Simulation summary

Calculations on C8H6Te2 (space group P21/c) (at 0.5 GPa) with HSE06+D3 yield a calculated smallest valence-to-conduction band gap at the same k-point of 2.694 eV and a hole conductivity effective mass (directional harmonic mean) of 1.075 mₑ.
With PBEsol, we obtain for Al2GaAs3 (space group P3m1) a calculated smallest valence-to-conduction band gap at the same k-point of 1.054 eV.
Calculations on LiSrP (space group P63/mmc) with HSE06 yield a calculated smallest valence-to-conduction band gap at the same k-point of 2.181 eV.
Calculations on C2H4Sb4 (space group Cc) (at 1.5 GPa) with revM06 yield a calculated smallest valence-to-conduction band gap at the same k-point of 2.340 eV.
With HSE06, we obtain for Zn2HgBeSe4 (space group R3m) (on the lattice of BeHgZn2S4) a calculated smallest valence-to-conduction band gap at the same k-point of 1.858 eV.
Calculations on YBaSe2H (space group P4/mmm) (on the lattice of BaYSe2F) with HSE06 yield a calculated smallest valence-to-conduction band gap at the same k-point of 2.740 eV, a Voigt–Reuss–Hill shear modulus of 28.78 GPa, a Hill Young's modulus E_H of 71.45 GPa, an elastic constant C11 of 118.0 GPa, an elastic constant C12 of 29.27 GPa and an elastic constant C13 of 11.89 GPa.
With HSE06, we obtain for MoOCl4 (space group I4) a calculated smallest valence-to-conduction band gap at the same k-point of 2.329 eV.
Calculations on ordered HfS1.2Te0.8 (space group P3m1) (+2.25% biaxial strain in the (0001) plane) with mBEEF yield a calculated smallest valence-to-conduction band gap at the same k-point of 0.403 eV.
Calculations on orthorhombic AlAgO2 (+1.5% uniaxial strain along [010]) with PBEsol yield a calculated smallest valence-to-conduction band gap at the same k-point of 0.961 eV.
In experiments on unstrained NbLiO3 (R3c), the smallest direct gap is 3.8 eV (single crystal, optical absorption). Calculations on ilmenite NbLiO3 (+0.75% uniaxial strain along [1-100]) with QSGW yield a calculated smallest valence-to-conduction band gap at the same k-point of 6.969 eV.
With HSE06+D3(BJ), we obtain for K2O (space group R-3m) (on the lattice of Tl2O) a calculated smallest valence-to-conduction band gap at the same k-point of 0.682 eV.
With evGW0@r²SCAN, we obtain for CdPb2S2Se (space group Imm2) (+1.5% shear strain between [001] and [100]) a calculated smallest valence-to-conduction band gap at the same k-point of 1.657 eV.
With HSE06, we obtain for BAlAs2 (space group P3m1) a calculated smallest valence-to-conduction band gap at the same k-point of 0.721 eV.
With r²SCAN+D3(BJ), we obtain for Hf3PtS2Se6 (space group P2/m) a calculated smallest valence-to-conduction band gap at the same k-point of 0.642 eV.
Calculations on TaAlO4 (space group Cmc21) with LDA yield a calculated smallest valence-to-conduction band gap at the same k-point of 3.228 eV.
With PBEsol, we obtain for CdCa2Te3 (space group Immm) a calculated smallest valence-to-conduction band gap at the same k-point of 1.165 eV.